* amorphous In-Ga-Zn oxide (In:Ga:Zn = 2:3:1), Ga atom (bonded to 5 O; 2.37 Å from the defect) at interstitial H (charge +1; as a hydroxyl; nearest metals Ga at 2.4 Å, Ga at 2.7 Å, In at 2.7 Å, Zn at 2.8 Å and Ga at 2.9 Å): LAK on r²SCAN geometries (remark: such values missed their lab check; a learned potential made the glass) ⁷¹Ga C_Q 14.8 MHz
* O diffusion into the Rh(100) surface, θ_O = 10.4 nm⁻² (6 atoms/cell), least-bound adatom, IS: lowest on-surface minimum, FS: lowest subsurface minimum at depth ≤ 2.15 Å, rest of the adlayer still adsorbed: RPBE + harmonic transition-state theory on rescaled rev-vdW-DF2 geometries and vibrations (remark: not checked against measurements; the layer reconstructs the surface, and other reconstructions may be lower) log₁₀ rate constant (s⁻¹) at 200 °C 1.6, log₁₀ rate constant (s⁻¹) at 300 °C 3.5, log₁₀ rate constant (s⁻¹) at 400 °C 4.9
* CH3CH2CH2CH* → CH3CH2CH2C* + H* on Mo(110): optB88-vdW//rev-vdW-DF2 (remark: the same calculation in rev-vdW-DF2 missed its lab check) Ea from the adsorbed reactant 0.28 eV
* C40-NbSi2(0001)/O (3.3 nm⁻²)/C40-NbSi2(0001) structure, bottom layer named first, in-plane close-packed directions parallel: PBEsol + Landauer transport (remark: the same calculation in r2SCAN missed its lab check on sharp joins of pure metals; an idealized interface; a lower structure may exist) resistance-area product 2.05 fΩ m², electron reflection coefficient R (mean) 42.3 %, ballistic Landauer conductance per unit area 0.2058 ×10¹⁵ S/m²
* gaseous RuBr2(CO), name: dibromo(carbonyl)ruthenium: ωB97M-V//ωB97X-D3(BJ) (remark: not checked against measurements) vertical ionization energy 9.33 eV, EA (vertical) 3.10 eV, electron affinity E(optimized neutral) − E(optimized anion) 3.23 eV, anion vertical electron detachment energy (VEDE) 3.37 eV
* bare TiN(100) compared with a-Si3N4 terminated by 4.3 NH2 and 4.3 NH groups per nm², initial uptake of tricarbonyl(trimethylenemethane)ruthenium after the inhibitor pyrrole (100 Pa; a layer with a one-molecule gap in each cell wherever it stays), at 10 Pa precursor: transition-state theory on rev-vdW-DF2//r²SCAN+rVV10 (no better than guessing on published processes) (remark: this method missed its lab check on sticking probabilities; first steps on ideal surfaces, not a film's selectivity; one patch of a glass that a learned potential made; the limits are for a further step that takes 1 s or no time; the slab has a lower form; this approach missed its lab check on selectivity; uptake on Si3N4 is rough; uptake on TiN(100) is rough) lower limit of log10 of the uptake rate on TiN(100) over that on Si3N4 at 150 °C -5.1, lower limit of log10 of the uptake rate on TiN(100) over that on Si3N4 at 250 °C -4.1, lower limit of log10 of the uptake rate on TiN(100) over that on Si3N4 at 350 °C -3.4, upper limit of log10 of the uptake rate on TiN(100) over that on Si3N4 at 150 °C 6.1, upper limit of log10 of the uptake rate on TiN(100) over that on Si3N4 at 250 °C 6.3, upper limit of log10 of the uptake rate on TiN(100) over that on Si3N4 at 350 °C 5.3
* homogeneous gas reaction in which RhF6 and SiH2Cl2 swap ligands to yield RhHF5 and SiHCl2F: r²SCAN-D4//ωB97X-D3(BJ) (remark: not checked against measurements; a species has a lower, rearranged form) enthalpy of reaction at 298 K -164.9 kJ mol⁻¹
* [Cr(HO2)2(H2O)4]⁺ cation in water, octahedral, quartet, ligand bound by 2 O, protonated at O ×2; ligand, in any protonation state: peroxide: ωB97M-V/SMD//B3LYP-D4 with no outer waters Cr-O(ligand) bond order (Wiberg) 0.59, minimum Cr–water Wiberg bond order 0.26, largest Cr–O(water) Wiberg bond index 0.31